Computed values

Hf2ZrIn3C6 [P2/m, no. 10] by rev-vdW-DF2 (remark: doubtful: it includes the strain energy of another functional's geometry) → energy of mixing from ZrInC2 and HfInC2 in the P2/m structure -1.958 meV/atom
SiC3 [P-4m2, no. 115] by Tersoff (force field) → volume 8.8 Å³ per atom